Calculated properties

| Crystal | Symmetry | System | Theory | Remark | Result |
|---|---|---|---|---|---|
| RuAu3 | Pm-3m | - | r2SCAN+rVV10 | - | mean Fermi velocity 2.589 10⁵ m/s; Drude plasma energy (mean over directions) 4.310 eV; resistivity times mean free path, ρλ (mean over directions) 9.064 10⁻¹⁶ Ω m² |
| Ba2SrNa | #35 | with the lattice vectors of Ba2SrCa | optB88-vdW | doubtful | mean Fermi velocity 2.811 10⁵ m/s |
| TiZn | P4/nmm | on the lattice of TiAg | HSE06 | doubtful | mean Fermi velocity 3.463 10⁵ m/s |
| TaGa | #65 | - | r2SCAN | - | mean Fermi velocity 5.922 10⁵ m/s; Drude plasma energy (mean over directions) 5.380 eV; resistivity times mean free path, ρλ (mean over directions) 12.73 10⁻¹⁶ Ω m² |
| TiMo2Ga | #123 | - | vdW-DF-cx | doubtful | mean Fermi velocity 5.098 10⁵ m/s |
| MoSi | P4/nmm | - | HSE06 | doubtful | mean Fermi velocity 5.473 10⁵ m/s |
| kotulskite (PdTe) | P63/mmc | -0.75% uniaxial strain along [0001] | v2-sregTM | doubtful | mean Fermi velocity 5.642 10⁵ m/s |
| Ir2ZnGe | #123 | - | LDA | doubtful | mean Fermi velocity 3.559 10⁵ m/s |
| Sc2ZrZn | #123 | - | r2SCAN+rVV10 | doubtful | mean Fermi velocity 2.426 10⁵ m/s |
| ordered NdP0.5Sb0.5 | #123 | with the lattice vectors of La2PSb | PBEsol | - | mean Fermi velocity 0.383 10⁵ m/s; spin polarisation near the Fermi level 95.07 %; largest spin moment on one atom 3.137 μB |
| InBi | #129 | biaxially strained by +0.8% in the (001) plane | HSE06 | - | mean Fermi velocity 7.244 10⁵ m/s; energy relative to the unstrained cell 0.578 meV/atom; mean in-plane stress, positive in tension 0.472 GPa |
| CaLuGaSi | #38 | - | HSE03 | doubtful | mean Fermi velocity 3.339 10⁵ m/s |